Calculated properties

compound & system & functional & remark & highest occupied level relative to that of the polar Pca2_1 film, aligned at the anions [eV] & conduction-band-minimum shift from the polar Pca21 film's value, anion-aligned [eV] \\
\hline
polar orthorhombic (Pca21) Hf0.5Zr0.5O2 with Ti on 12.5% of the cation sites & clamped to the polar phase's (001) plane at +2% biaxial strain, in its own lowest orientation, one quasi-random Hf14Zr14Ti4O64 cell & HSE06 on r2SCAN+rVV10 geometries & not checked against measurements & 0.00 & 0.02 \\